Calculated properties

Formula & Space group & System & Functional & Result \\
\hline
AcAgSO6 & P312 & - & DFT (r2SCAN) & atomic volume 13.2 Å³ per atom \\
C4 Si1 Ta2 Zr4 & C2/m, no. 12 & under 4 GPa & optB88-vdW & average DOS within approximately ±0.4 eV of the Fermi level 0.333 states/eV per atom \\
Ag1 Cd1 Y10 & I4/mmm, no. 139 & - & DFT-PBEsol & average DOS within approximately ±0.4 eV of the Fermi level 1.395 states/eV per atom \\
F1 O2 Rb1 Se1 & P21/m, no. 11 & ε_biax = -0.8% in the (001) plane & DFT (r2SCAN) & calculated smallest direct gap 3.828 eV \\